DFT results

HfZrPtSe6 (Cm, #8), 2D form, layer count 1 / r²SCAN+rVV10 / mean nearest-neighbour distance: 2.576 angstrom / out-of-plane distance between the outermost atoms: 3.257 angstrom / unit cell dimension a: 3.750 angstrom / length of lattice vector b: 18.75 angstrom
TiNiAs (Pnma, #62), (100) surface plane, 12.3 Å thick film / DFT (PBEsol) / surface energy σ: 2.1 J m⁻²
IrPt2, (10-10)-oriented film, ~12 Å thick ({211} of the parent cubic lattice), outermost Pt replaced by Ni / DFT (r2SCAN) / N(E) within ~0.2 eV of EF: 1.109 states/eV per atom / spin polarization near the Fermi level: -7.76 % / highest spin magnetic moment among all atomic sites: 1.123 μ_B
WSSe (Pnnm, #58), 2D form, layer count 1 / DFT (LDA) / ionization potential (IP): 5.7 eV
Ta5W4Al (P4/mmm, #123) / EAM (force field) (remark: without LO-TO splitting) / highest optical phonon frequency at Γ: 251 1/cm
WHg2TlF6 (Immm), O substituting for F (site 1 of 2), 1 in 18 / DFT (r2SCAN) / N(E) within ~0.4 eV of EF: 0.642 states/eV per atom
Co2AuSe4 (I41/amd, #141), neutral gold vacancy, 28-atom cell, chemical potentials of the pure elements / r²SCAN+rVV10 / E_f: 0.4 eV
Ba2Ca2As2O (I4/mmm, #139) / DFT (r2SCAN) / unit cell dimension a: 4.711 angstrom / c lattice constant: 17.00 angstrom
HfFe6Zn6 (C2/m, #12), neutral zinc vacancy (site 3 of 3), 26-atom cell, chemical potentials of the pure elements / DFT (PBEsol) (remark: doubtful: it relaxed to a cell whose proportions differ from the given one's by over 8%) / E_f: 1.8 eV
Ca2Au9Sn (C2/m, #12) / OFR2 / N(E) within ~0.4 eV of EF: 0.373 states/eV per atom
La5Si2Sb (Fmmm, #69), neutral antimony vacancy, 32-atom cell, chemical potentials of the pure elements / DFT (PBEsol) / E_f: 3.8 eV
Ti2PBi (P63/mmc, #194), (11-20) surface plane, 7.3 Å thick film / r²SCAN+SOC / work function: 4.2 eV